Simulation summary

## α-quartz germania [P3<sub>1</sub>21], defect pair of a Si-on-Ge substitution and a Hf-on-Ge substitution, charge 0, atom: Si with 4 O at 1.61 to 1.64 Å, part of the defect
r2SCAN ΔSCF results
remark: such values missed their lab check; the frozen core may make Si's shifts 10 to 20% too large
Si 2p core-level binding energy shift relative to substitutional Si on the Ge site in charge state 0: -0.26 eV
initial-state component of the Si 2p XPS chemical shift, referenced to silicon substituting for germanium in the 0 charge state: -0.24 eV
final-state screening term in ΔE<sub>B</sub>(Si 2p) relative to Si_Ge(q = 0): -0.02 eV

## gaseous SiCl(OEt), name: chloro(ethoxo)silicon
binary-encounter-Bethe (BEB) theory on Hartree-Fock orbitals with an ωB97M-V threshold results
remark: this method missed its lab check
maximum total EI cross section: 12.6 Å²

## wurtzite AlN [P63mc], Si on Al's site next to Zr on Al's site, charge +1, spin 1/2, about C1 symmetry, nucleus: N with 3 Al at 1.86 to 1.88 Å and 1 Zr at 2.20 Å, 2.2 Å from the atom with the most spin
HSE06 results
¹⁴N HFC principal value A<sub>ii</sub> (lowest in magnitude): 0.72 MHz
¹⁴N principal hyperfine coupling constant (middle by magnitude): -3.83 MHz
¹⁴N HFC tensor principal value of greatest magnitude: -4.08 MHz
core polarisation term of the ¹⁴N isotropic HFCC: -0.63 MHz

## bare Pt(111) surface, C atom (in C2H6N; bonded to 3 H and N; one of 2 alike) of the adsorbed product of the step Ti(NMe2)4 → Ti(NMe2)3* + NMe2*, coverage 0.94 per nm²
RPBE ΔSCF on r2SCAN+rVV10 geometries results
remark: its lab check passed, but had no case like this; the program warned about the relaxation's electronic state; the product may have lower forms
C 1s binding energy (referenced to the Fermi level, calibrated to one measured line): 285.00 eV

## freestanding ZrO<sub>2</sub> membrane with (010) faces and 6 cation layers, derived from the centrosymmetric Pbcn polymorph, indexed on a 5.0 × 5.6 × 5.2 Å cell, with 2 H2O taken up on each face per 26 Å² cell
LDA on r2SCAN+rVV10 geometries results
remark: not checked against measurements
bulk energy difference ΔE, parent phase minus monoclinic (P21/c) phase: 198.1 meV per cation

## BAs (F-43m) with Si on 3.12% of the As sites (1.1×10²¹ cm⁻³), periodic array of neutral dopants, at the undoped r2SCAN lattice, no spin-orbit coupling
TASK on r2SCAN geometries results
remark: not checked against measurements
E<sub>VBM</sub> − E<sub>F</sub>: 0.427 eV
ε<sub>c</sub> − ε<sub>F</sub>: 1.945 eV

## free monolayer of h-BN, one impact of a neutral 50 eV Ar atom, incident at 75° from the normal, on a line that passes 1.94 Å from N at the top and 1.56 Å from B at the top, slab at 0 K, depths below the host's highest atom, negative above it
r2SCAN molecular dynamics results
remark: one trajectory, not a mean
kinetic energy carried by the projectile 25.9 fs into the trajectory: 49.52 eV
kinetic energy carried by the projectile 30.1 fs into the trajectory: 49.17 eV
kinetic energy carried by the projectile 51.5 fs into the trajectory: 45.53 eV
kinetic energy carried by the projectile 69.1 fs into the trajectory: 44.93 eV
kinetic energy carried by the projectile 95.5 fs into the trajectory: 45.67 eV
kinetic energy carried by the projectile 117.4 fs into the trajectory: 45.74 eV

## heavily doped Si (Fd-3m) with Be substituting for 0.781% of the host atoms (3.9×10²⁰ cm⁻³), periodic array of neutral dopants, at the undoped r2SCAN lattice, no spin-orbit coupling
TASK on r2SCAN geometries results
remark: the same calculation in HSE06 missed its lab check
computed band gap change of the undoped host at the same hole concentration in a jellium background: 0.017 eV
hole optical mass in the jellium-doped pure host at equal carrier density: 0.333 m0
bare plasma frequency ω<sub>p</sub> of the pristine host at equal hole density in a uniform neutralising background: 1.79 eV

## the gas-phase ligand exchange Mo(N(CH3)2)4 + AlCl3 → Mo(N(CH3)2)3Cl + Al(N(CH3)2)Cl2
ωB97M-V//ωB97X-D3(BJ) results
remark: not checked against measurements
enthalpy of reaction at 298 K: -14.8 kJ/mol
ΔG<sub>r</sub> at 1 bar and 100 °C: -23.9 kJ/mol
ΔG<sub>r</sub> at 1 bar and 200 °C: -26.3 kJ/mol
ΔG<sub>r</sub> at 1 bar and 300 °C: -28.7 kJ/mol
ΔG<sub>r</sub> at 1 bar and 400 °C: -31.2 kJ/mol

## (101)-oriented alpha-cristobalite SiO<sub>2</sub> with 4.9 Q3 Si-OH surface sites per nm², band of the rock of CH3 bonded to C (mixed with the twist of CH2 bonded to C and Mo; the higher in wavenumber of 2 such; one mode per cell) at the reacting site after the step O-MoCl4* + AlEt3 → O-MoEtCl3* + AlEt2Cl (earlier: MoCl5 binds at O-H and loses Cl as HCl), 1.6 nm² cell
PBEsol results
remark: such values missed their lab check in r2SCAN+rVV10; another conformer than in r2SCAN+rVV10; the product may have lower forms
harmonic frequency: 1167 cm⁻¹

## WSe<sub>2</sub> multilayer of 6 layers in the AbA BcB CaC BcB AbA BcB stacking order, sites lettered from the bottom, anions in capitals
LDA results
remark: not checked against measurements
van der Waals gap between the facing atomic planes of layers 1 and 2 from the bottom: 3.077 Å
van der Waals gap between the facing atomic planes of layers 2 and 3 from the bottom: 3.086 Å
van der Waals gap between the facing atomic planes of layers 3 and 4 from the bottom: 3.088 Å
van der Waals gap between the facing atomic planes of layers 4 and 5 from the bottom: 3.088 Å
van der Waals gap between the facing atomic planes of layers 5 and 6 from the bottom: 3.079 Å

## rutile cell of 16 TiO<sub>2</sub> formula units in which 1 Gd and 1 Ta occupy Ti sites, lowest arrangement found, stress-free, space group Cm, the ideal rutile cell's axes a ≤ b
LDA results
remark: the same calculation in PBEsol on the r2SCAN+rVV10 structure missed its lab check; the rutile cell can't hold a distortion that may lower it
ε<sub>∞</sub> along a: 7.06
optical dielectric constant along the b axis: 7.06
optical dielectric constant along the c axis: 8.26

## reaction Ru(dmpd)2* → Ru(dmpd)* + dmpd* on Ru(0001) precovered with 5.0 H per nm², 1.59 nm² cell, dmpd: 2,4-dimethylpentadienyl
RPBE//rev-vdW-DF2 results
remark: the barrier may be far too high, as the path may not begin at the reactant's lowest pose; the search may have missed a lower arrangement of the layer; any barrier to entering the layer is left out; DFT didn't follow the whole path; the saddle is mainly another motion than the bond's breaking
E<sub>TS</sub> − E(gas-phase reactant): 2.21 eV

## gaseous AsO2I, name: iododioxoarsenic
G0W0@ωB97X-D3(BJ)//ωB97X-D3(BJ) results
remark: not checked against measurements
IE of occupied level 10, numbered from the top with degenerate levels merged: 23.3 eV
IE of occupied level 11, numbered from the top with degenerate levels merged: 29.6 eV
IE of occupied level 12, numbered from the top with degenerate levels merged: 31.0 eV

## MgZnSe2 [P-4m2], Ti on Zn's site, an ordered alloy, with the pure elements as reservoirs
r2SCAN+rVV10 with HSE06 band edges results
remark: not checked against measurements
ΔH<sub>f</sub> (E<sub>F</sub> = E<sub>VBM</sub> + E<sub>g</sub>/2): -0.27 eV
most stable charge state with the Fermi level at midgap: 1 e

## amorphous phase of In<sub>2</sub>O<sub>3</sub>, one He atom, at one cell's lowest site, centred 2.28 Å from the nearest atom of the undisturbed glass, closest contact He to In 2.36 Å
r2SCAN on r2SCAN+rVV10 geometries results
remark: not checked against measurements; a learned potential made the glass
binding energy of the dissolved species in the host (free gas as zero, negative if bound): 0.52 eV

## amorphous InZnO_x (In/Zn = 1/5), Zn atom (bonded to 4 O; to 5 O without the defect; 2.50 Å from the defect) at an O vacancy (charge 0; the missing O was bonded to 4 Zn; nearest metals Zn at 1.6 Å, Zn at 1.7 Å, Zn at 1.8 Å, Zn at 2.5 Å and In at 3.0 Å)
HSE06 on r2SCAN geometries results
remark: such values missed their lab check; a learned potential made the glass; it may ionize in a larger cell
QCC C_Q for Zn-67: -20.1 MHz

## clean Si0.5Ge0.5(001)-2×1, strained to the lattice of Si (−2.0%), reaction PH3(g) → PH2* + H* (dissociative adsorption; PH2 goes to the Si atom and H to the Ge atom) at the two atoms of one dimer (bare Si and bare Ge), 2.36 nm² cell
r2SCAN+rVV10 results
remark: one random arrangement of the alloy
ZPE shift of the forward reaction barrier, from the adsorbed state: -0.11 eV
zero-point energy correction to the transition-state energy relative to the separated reactants: -0.01 eV
zero-point energy correction to the adsorption energy before reaction: 0.10 eV
zero-point vibrational contribution to the energy of reaction, with the separated reactants as the zero of energy and the product as the final state: 0.05 eV

## Si(100)-(2×1), with one H on each dimer atom, reaction Si-H* + AlMeCl2 → Si-AlCl2* + CH4 (ligand exchange on a hydrogen-ended surface), 1.18 nm² cell
rev-vdW-DF2//r2SCAN+rVV10 results
remark: not checked against measurements
adsorption energy E<sub>ads</sub> of the reactant (negative = exothermic): -0.66 eV
ΔE from infinitely separated reactants to infinitely separated products: -0.65 eV
energy change on going from infinitely separated reactants to surface-bound products, before any desorb: -0.80 eV
ΔE for desorption of the volatile product: 0.15 eV

## near-interface Zn_Hf in an a-HfO<sub>2</sub>/a-InGa<sub>3</sub>Zn<sub>2</sub>O<sub>8</sub> stack, 0.9 Å into the amorphous HfO2 from interface 2, at a site bonded to 6 O
r²SCAN results
remark: one site in one model; a metastable level in HSE06; the glass itself may hold the carrier; includes a wider rearrangement of the stack; involves a charge at which the stack's own anions bond to each other; not converged with the cell's size; the same calculation in HSE06 missed its lab check
+2/+1 trap level above the valence band edge of amorphous InGa<sub>3</sub>Zn<sub>2</sub>O<sub>8</sub>: 0.09 eV

## dinickel silicide [Pnma], interstitial S (S<sub>i</sub>) diffusion, in the fastest direction, along [010], under 1 bar of S2, as if the solution stayed dilute and no compound formed
RPBE + harmonic transition-state theory on rescaled r2SCAN geometries and vibrations results
remark: not checked against measurements; the small cell strains the interstitial, raising its energy; the small cell strains the saddle, raising its energy; an unconverged hop may be higher
common logarithm of the permeability coefficient in atoms per metre per second at 100 °C: -34.5
common logarithm of the permeability coefficient in atoms per metre per second at 400 °C: -11.6
common logarithm of the permeability coefficient in atoms per metre per second at 800 °C: -1.0

## atomic oxygen adsorbed on molybdenum (110) with iodine preadsorbed at 5.3 atoms/nm², 1.12 nm² cell
rev-vdW-DF2 results
remark: this method missed its lab check on clean surfaces
formation energy relative to H<sub>2</sub>O(g) and H<sub>2</sub>(g): -1.49 eV
coverage-induced change in adsorption energy from the clean surface (positive if weaker): 0.34 eV

## monoclinic HfO2 [P21/c], F on O's site next to Zr on Hf's site, charge 0, spin 1/2, on the O site with 3 Hf at a mean 2.08 Å, about C1 symmetry, nucleus: Hf with 7 O at 2.03 to 2.25 Å, 3.37 Å from the atom with the most spin
PBEsol on HSE06 geometries results
remark: hardly checked against measurements for such a metal; the isotropic part lacks core polarization
isotropic hyperfine coupling constant of ¹⁷⁷Hf: -3.73 MHz
axial part (A∥ − A<sub>iso</sub>)/2 of the ¹⁷⁷Hf hyperfine tensor: 1.01 MHz

## pristine β-Ga<sub>2</sub>O<sub>3</sub>(010), Cl atom (in Cl2Si; bonded to Si; one of 2 alike) of reacted SiCl4 (split into Cl2Si (on O) and 2 × Cl (on Ga)), coverage 0.73 per nm²
r2SCAN+rVV10 results
remark: the surface is metastable, as it has a lower form; other products may be lower
bond length d(Cl-Si): 2.03 Å
height above the topmost non-hydrogen atom of the adsorbate-free surface: 3.0 Å

## V_O+2H complex in a-InGaZnO (In:Ga:Zn = 1:1:2), mean over sites
HISS + transition-state theory with r2SCAN prefactors results
remark: a learned potential made the glass; not checked against measurements; in r2SCAN it would probably ionise first at some sites
log10 of the lowest-barrier hop rate per second, two H on metals → H<sub>2</sub>, charge 0, 100 °C: -5.1
log10 of the lowest-barrier hop rate per second, two H on metals → H<sub>2</sub>, charge 0, 250 °C: 0.2

## amorphous In-Ga-Zn-O (In:Ga:Zn = 2:1:1), In atom (neighbours O at 2.11, 2.18, 2.21, 2.22, 2.28 and 2.39 Å; nearest metal Zn at 3.06 Å; 5.0 Å from the defect) at an O vacancy (charge +1; the missing O was bonded to 2 In, 1 Ga and 1 Zn; nearest metals Ga at 2.2 Å, Zn at 2.2 Å, In at 2.4 Å, In at 2.7 Å and In at 3.2 Å)
LAK on r2SCAN geometries results
remark: not checked against measurements; a learned potential made the glass; the isotropic part lacks core polarization; this form is never the stable one in HSE06
¹¹⁵In hyperfine tensor average (A<sub>xx</sub> + A<sub>yy</sub> + A<sub>zz</sub>)/3: 59.0 MHz
weakest principal hyperfine coupling to the indium-115 nucleus: 56.8 MHz
intermediate-magnitude principal value of the ¹¹⁵In hyperfine tensor: 57.2 MHz
largest-magnitude eigenvalue of the In-115 hyperfine matrix: 63.0 MHz

## the reaction cyclo[CCHCHCHCH]* → cyclo[CCCHCHCH]* + H* on Al-terminated D023-ZrAl3(110)
harmonic transition-state theory on rev-vdW-DF2 results
remark: this method missed its lab check on barriers
log10(k<sub>f</sub>/s⁻¹) at 200 °C: 3.9
log10(k<sub>f</sub>/s⁻¹) at 300 °C: 5.4
log10(k<sub>f</sub>/s⁻¹) at 400 °C: 6.5
log10 of the backward rate constant in site⁻¹ s⁻¹ at 300 °C and unit coverages: 4.5

## SiO2 on the polar faces of 4H-SiC, Si atom (bonded to 3 C at 1.83 to 1.88 Å and 1 N at 1.90 Å; bonded to the added N; 1.0 Å into the 4H-SiC from the interface at the Si face (0001) of 4H-SiC) at a C dangling bond (backed by three Si, a C adatom over a second-layer C) with N in place of the C (charge +2; 0.1 Å into the 4H-SiC from the interface at the Si face (0001) of 4H-SiC) in a stack
PBEsol ΔSCF on HSE06 geometries results
remark: atoms' shifts narrowly missed their lab check; one small model of the interface; a final state kept from drawing electrons into an empty level; the frozen core made Si's shifts 12% too large in test molecules
Si 2p core-level shift (CLS) referenced to the average binding energy inside the 4H-SiC with the defect absent: 1.98 eV
initial-state contribution to the Si 2p core-level shift relative to the mean line position inside defect-free 4H-SiC: 2.05 eV
core-hole screening component of the silicon 2p XPS shift from the mean peak position inside the 4H-SiC without the defect: -0.07 eV

## bare β-Si3N4(0001), F atom (bonded to C; one of 2 alike) of intact adsorbed CHF3, coverage 0.67 per nm²
HSE06 ΔSCF on r2SCAN+rVV10 geometries results
remark: its lab check passed, but had no case like this; the surface is metastable, as it has a lower form; at best metastable, as a reacted form is lower; less sure, as electrons probably drifted into a level that the hole pulls down
F 1s core ionization energy (relative to the vacuum level of the surface with no adsorbate, calibrated using one experimental peak): 695.15 eV

## hydrogenated silicon-rich silicon nitride (SRN, a-SiN:H, H atomic fraction 13%) represented by Si<sub>52</sub>N<sub>56</sub>H<sub>16</sub>, reaction Si-H + HBr → Si-Br + H2 of one molecule with one Si-H bond, at one 1.48 Å bond picked as typical, with the attacked Si bonded to 1 H, 2 N and 1 Si, and the leaving H to 1 Si, at the transition state
r2SCAN+rVV10 results
remark: the glass is a bond-switching model; the highest of 3 saddles; a higher saddle may lie on the way
net atomic charge on the attacked Si (Bader): 1.74 e
q<sub>Bader</sub>(leaving H): 0.05 e
AIM charge on the bromine atom from the reactant molecule: -0.67 e
q<sub>Bader</sub>(transferred H): -0.12 e

## gallium-doped Hf<sub>0.75</sub>Zr<sub>0.25</sub>O<sub>2</sub>, monoclinic P21/c polymorph, 12.5% cation-site substitution, 3.12% of O sites vacant as compensation, stress-free, one quasi-random Hf21Zr7Ga4O62 cell
PBEsol results
remark: not checked against measurements
short lattice constant of the pseudocubic cell: 5.109 Å
median of the three pseudocubic lattice parameters: 5.118 Å
longest pseudocubic axis: 5.300 Å

## TiAlN2 [I41/amd], C trapped at a vacancy of N, C next to 3 Al and 3 Ti
r²SCAN results
Bader charge on C: -2.43 e
Bader atomic volume of carbon: 13.4 Å3